First-principles data

We ran r2SCAN on a Ga atom (bonded to 4 O; 2.81 Å from the defect) at an O vacancy holding two H (charge 0; as two H on metals; the missing O was bonded to 2 In and 1 Ga; nearest metals In at 2.0 Å, Ga at 2.0 Å, In at 2.9 Å, Ga at 3.6 Å and Ga at 3.9 Å) in amorphous InGaZnO4 (remark: such values missed their lab check; a learned potential made the glass; includes a lasting rearrangement of the glass) and found that its nuclear quadrupole coupling constant C_Q of ⁷¹Ga is -8.4 MHz and its EFG tensor asymmetry is 0.16.